amorphous InGaZnO4 (cooled at 3 K/ps), In atom (bonded to 5 O; 3.90 Å from the defect) at an O vacancy holding two H (charge 0; as two H on metals; the missing O was bonded to 1 In, 1 Ga and 2 Zn; nearest metals Ga at 1.9 Å, Zn at 2.2 Å, In at 2.4 Å, Zn at 2.5 Å and Ga at 3.5 Å)
functional: HSE06 on r2SCAN geometries
remark: such values missed their lab check, which had only other elements; a learned potential made the glass
quadrupole coupling C_Q of ¹¹⁵In: -235 MHz